First-principles data

Formula	Symmetry	Case	Functional	Remark	Result
orthorhombic ordered W0.75Mo0.25Se2	Imm2	-	DFT (PBE)	-	hole conductivity effective mass (directional harmonic mean) 0.831 m_0
Ta6V3Fe3C2	Imm2	-	DFT (PBE)	-	magnetic moment 0.20 μ_B/atom
hexagonal Th5Sn3	P63/mcm	-	SevenNet-l3i5 (machine-learned potential)	-	elastic stiffness constant C44 13.02 GPa; polycrystalline Poisson's ratio ν (Hill average) 0.376; polycrystalline longitudinal elastic wave velocity vl 2.975 km/s; transverse wave speed cT in a polycrystalline solid 1.328 km/s; elastic-constant Debye temperature TD 141.9 K
cubic Cu6AsPO8	P23	-	DFT (LDA)	doubtful: it includes the strain energy of another functional's geometry	formation enthalpy -1.00 eV per atom
cubic Ca2OsGaO6	Fm-3m	-	DFT (PBEsol)	not the ground state	mean atomic volume 11.4 Å³/atom
Sn2GeTe3	P-3m1	+1% biaxial strain in the (11-20) plane	DFT (PBE)	-	mean atomic volume 31.5 Å³/atom
Mg3Zn5Te8	Pm	-	DFT (r2SCAN)	-	crystal density 4.845 g cm⁻³; mean nearest-neighbour distance 2.676 Å; unit cell dimension a 6.242 Å; unit-cell edge length b 4.404 Å; unit cell dimension c 17.71 Å; lattice parameter β (conventional cell) 90.00 degrees
tetragonal NbSeF2	P4/mmm	-	SevenNet-l3i5 (machine-learned potential)	-	softest optical mode frequency at q = 0 (negative if unstable) 70.79 cm^-1
monoclinic RbOH	P21/m	+1.6% biaxial strain in the (001) plane, other dimensions held	B3LYP	-	calculated Eg 4.83 eV
orthorhombic NbTaRuCo5	Pmm2	at 7.5 GPa	DFT (r2SCAN)	-	mean atomic volume 11.9 Å³/atom
monoclinic ordered Mg0.5Zn0.5WO4	P2	+0.5% uniaxial strain along [001]	DFT (PBEsol)	-	unit cell dimension a 4.675 Å; unit-cell edge length b 5.690 Å; unit cell dimension c 4.955 Å; crystal density 7.375 g cm⁻³; mean nearest-neighbour distance 1.882 Å; shortest center-to-vertex distance in the Mg coordination polyhedron 2.068 Å
trigonal PtHgIn	P3m1	-3.6% biaxial strain in the (0001) plane	CHGNet 0.3.0 (machine-learned potential)	-	mean atomic volume 22.5 Å³/atom
In4PbI6	Pbam	-	DFT (PBE)	-	calculated Eg 1.51 eV
trigonal WTi3Se5TeS2	P3m1	+4.5% shear strain between [1-100] and [0001]	rVV10	-	mean nearest-neighbour distance 2.559 Å; shortest center-to-vertex distance in the Ti coordination polyhedron 2.400 Å; maximum distance from Ti to its first-shell neighbors 2.594 Å
Heusler TiCo2Mn	Fm-3m	+3.6% shear strain between [110] and [001]	PET-OMat-S (machine-learned potential)	-	energy relative to the unstrained structure 5.246 meV per atom; shear stress 3.749 GPa
rhombohedral NaNdS2	R-3m	-	r2SCAN+D3(BJ)-ATM	-	largest local spin magnetic moment μ_spin 2.999 μ_B
Fe3PtNi4	R-3m	+2.25% biaxial strain in the (0001) plane, other dimensions held	MACE-MPA-0 (machine-learned potential)	-	energy relative to the unstrained structure 15.27 meV per atom; average in-plane normal stress (+ tensile, − compressive) 8.481 GPa
Ge2SSe3	C2	-	HSE06+D3(BJ)	-	calculated Eg 2.43 eV
B20 CoGe	-	-	DFT (LDA)	-	compression modulus 194 GPa
monoclinic ordered Al0.25Ga0.75Te0.375Se0.375S0.25	Pm	at 1.5 GPa	r2SCAN+D3(BJ)	-	CBM effective mass 0.55 m_0
trigonal Bi3Sb3Te4Se2	P3m1	-	hybrid DFT (HSE06)	doubtful: the step to a band edge, which was taken from another method's bands, may not hold here	calculated Eg 0.41 eV
monoclinic SnSi5C6	Pm	+1.5% biaxial strain in the (001) plane	DFT (PBEsol)	-	maximum distance from C to its first-shell neighbors 2.140 Å
AlNbO4	Pbcn	+2.4% biaxial strain in the (001) plane	DFT (PBEsol)	-	CBM effective mass 1.04 m_0
trigonal HgCd2S2Se	P3m1	-	DFT (LDA)	doubtful: the gap is so narrow that the bands may be crossed or inverted	calculated Eg (direct) 0.017 eV